DFT results

When the Al_Co defect 4.3 Å beneath the Co/Si-terminated (100) surface of CoSi is calculated with RPBE on rescaled rev-vdW-DF2 geometries (remark: the same calculation in rev-vdW-DF2 missed its lab check on pure metals; the clean slab may be magnetic), the Al-for-Co substitutional energy E_subst (reference states: pure solid Al, pure ferromagnetic solid Co) is 1.57 eV.
We ran RPBE on rescaled rev-vdW-DF2 geometries on the Ni_Mo defect 0.6 Å beneath the Si-terminated (110) surface of Mo3Si (remark: the same calculation in rev-vdW-DF2 missed its lab check on pure metals) and found that its energy change on replacing one Mo with Ni (solid Mo and ferromagnetic solid Ni reservoirs) is 0.44 eV and its segregation energy ΔE_seg referenced to a like site 4.1 Å beneath the surface (negative values favour this site) is -0.65 eV.
When O in place of one Ir atom 4.6 Å below the stepped Ir(211) surface (O relaxes off the site) is calculated with r²SCAN+rVV10 on rescaled rev-vdW-DF2 geometries (remark: the same calculation in rev-vdW-DF2 missed its lab check on pure metals), the substitution energy ΔE_sub (O reservoir: H2O gas minus H2, Ir reservoir: solid Ir) is 4.19 eV.
We ran RPBE on rescaled rev-vdW-DF2 geometries on substitutional Pt at a top-layer Si site of the Si-terminated tetragonal MoSi2(112) surface (remark: the same calculation in rev-vdW-DF2 missed its lab check on pure metals) and found that its reaction energy ΔE for host + Pt(s) → Pt-substituted host + Si(s) is 0.29 eV and its segregation energy ΔE_seg referenced to a like site 4.4 Å beneath the surface (negative values favour this site) is -1.82 eV.
When Mg-doped stepped Mo(321) (one dopant atom on the Mo site 4.0 Å below the surface) is calculated with rev-vdW-DF2 (remark: this method missed its lab check on pure metals), the reaction energy ΔE for host + Mg(s) → Mg-substituted host + Mo(s) is 0.78 eV.
When Ta substituting for one Rh atom at a depth of 4.3 Å in Rh(111) is calculated with RPBE on rescaled rev-vdW-DF2 geometries (remark: the same calculation in rev-vdW-DF2 missed its lab check on pure metals), the reaction energy ΔE for host + Ta(s) → Ta-substituted host + Rh(s) is -2.06 eV.
We ran rev-vdW-DF2 on Al in place of one Si atom 0.5 Å below the Si/Ti-terminated C54-TiSi2(131) surface (axes a < b < c) (remark: this method missed its lab check on pure metals) and found that its reaction energy ΔE for host + Al(s) → Al-substituted host + Si(s) is 0.08 eV and its segregation energy ΔE_seg referenced to a like site 4.6 Å beneath the surface (negative values favour this site) is -0.32 eV.
When Cu in place of one Rh atom 4.3 Å below the Al/Rh-terminated RhAl(110) surface is calculated with BEEF-vdW on rescaled rev-vdW-DF2 geometries (remark: the same calculation in rev-vdW-DF2 missed its lab check on pure metals), the reaction energy ΔE for host + Cu(s) → Cu-substituted host + Rh(s) is 2.02 eV.
We ran RPBE on rescaled rev-vdW-DF2 geometries on the Al_Ni defect 1.7 Å beneath the Ni/Si-terminated (111) surface of NiSi (crystal axes b, a, c in order of increasing length) (remark: the same calculation in rev-vdW-DF2 missed its lab check on pure metals; metastable, as a structure with a displaced host atom lies lower) and found that its Al-for-Ni substitutional energy E_subst (reference states: pure solid Al, pure ferromagnetic solid Ni) is 1.46 eV and its segregation energy ΔE_seg referenced to a like site 4.0 Å beneath the surface (negative values favour this site) is -0.34 eV.
When Cu in place of one Si atom 6.1 Å below the Si-terminated CoSi2(111) surface is calculated with r²SCAN+rVV10 on rescaled rev-vdW-DF2 geometries (remark: the same calculation in rev-vdW-DF2 missed its lab check on pure metals; the thin clean slab is slightly more stable with its upper planes slid), the reaction energy ΔE for host + Cu(s) → Cu-substituted host + Si(s) is 1.48 eV.
We ran r²SCAN+rVV10 on rescaled rev-vdW-DF2 geometries on the Sb_Ru defect 4.2 Å beneath the CsCl-type RuSi(110) surface with mixed Ru/Si termination (remark: the same calculation in rev-vdW-DF2 missed its lab check on pure metals) and found that its substitution energy E_sub with SbH3 gas minus 3/2 H2 as the Sb reservoir and solid Ru as the Ru reservoir is 4.84 eV.
When Al/Ir-terminated IrAl(110) with one outermost Al atom replaced by Rh is calculated with r²SCAN+rVV10 on rescaled rev-vdW-DF2 geometries (remark: the same calculation in rev-vdW-DF2 missed its lab check on pure metals), the reaction energy ΔE for host + Rh(s) → Rh-substituted host + Al(s) is 2.88 eV and the segregation energy ΔE_seg referenced to a like site 4.4 Å beneath the surface (negative values favour this site) is -0.86 eV.
When the N_Al defect 4.9 Å beneath the Al/Sc-terminated (111) surface of Al3Sc (N moves off-site on relaxation) is calculated with BEEF-vdW on rescaled rev-vdW-DF2 geometries (remark: the same calculation in rev-vdW-DF2 missed its lab check on pure metals), the substitution energy E_sub with NH3 gas minus 3/2 H2 as the N reservoir and solid Al as the Al reservoir is 1.15 eV.
When a single substitutional Mo impurity in the surface plane of Ru(0001) is calculated with BEEF-vdW on rescaled rev-vdW-DF2 geometries (remark: the same calculation in rev-vdW-DF2 missed its lab check on pure metals), the reaction energy ΔE for host + Mo(s) → Mo-substituted host + Ru(s) is -0.23 eV and the segregation energy ΔE_seg referenced to a like site 4.2 Å beneath the surface (negative values favour this site) is -0.01 eV.
When Ti in place of one W atom 3.1 Å below the Si-terminated tetragonal WSi2(112) surface is calculated with rev-vdW-DF2 (remark: this method missed its lab check on pure metals), the reaction energy ΔE for host + Ti(s) → Ti-substituted host + W(s) is -0.37 eV and the segregation energy ΔE_seg referenced to a like site 5.1 Å beneath the surface (negative values favour this site) is -0.01 eV.
When Sn in place of one Ti atom 1.3 Å below the Al-terminated Al3Ti(110) surface (Sn relaxes off the site) is calculated with rev-vdW-DF2 (remark: this method missed its lab check on pure metals), the substitution energy referenced to solid α-Sn and solid Ti is 1.60 eV and the segregation energy ΔE_seg referenced to a like site 4.0 Å beneath the surface (negative values favour this site) is -0.63 eV.